At the r2SCAN meta-GGA level, a vacancy on the oxygen sublattice (V(O)) in orthorhombic Si₂N₂O [No. 36] (charge state 0) (remark: the vacancy's electrons may be shared out unevenly) shows a net atomic charge from Bader analysis for one N atom 3.6 Å from the center of the defect of -2.31 e and a mean Bader charge per atom for 2 Si atoms lying 3.6 Å from the defect center of 3.12 e.